Calculated properties

We ran HSE06 ΔSCF on r2SCAN+rVV10 geometries on a surface Si atom (bonded to Si and 2 Ge, and to N of the adsorbate; 0.4 Å below the adsorbate-free surface's top heavy atom) beside intact adsorbed SiMe2(NMe2)2 on pristine Si0.5Ge0.5(100) with buckled dimers in a p(2×2) arrangement (surface coverage 0.82 nm⁻²) (remark: its lab check passed, but had no case like this; one random arrangement of the alloy; at best metastable, as a reacted form is lower) and found that its core-level Si 2p3/2 binding energy (from the vacuum level of the adsorbate-free surface, calibrated to one measured line) is 104.95 eV and its core-level Si 2p3/2 binding-energy shift (relative to the substrate's own line) is 0.73 eV.
When a surface Si atom (bonded to 4 Si, and to O of the adsorbate; 0.2 Å above the adsorbate-free surface's top heavy atom) beside intact adsorbed acetylacetone (enol) on bare Si(111), with adatoms and rest atoms (2×2) (surface coverage 0.65 nm⁻²) is calculated with PBEsol ΔSCF on r2SCAN+rVV10 geometries (remark: the real surface's full reconstruction is left out; at best metastable, as a reacted form is lower), the core-level Si 2p3/2 binding energy (from the vacuum level of the adsorbate-free surface, calibrated to one measured line) is 105.09 eV and the core-level Si 2p3/2 binding-energy shift (relative to the substrate's own line) is 0.87 eV.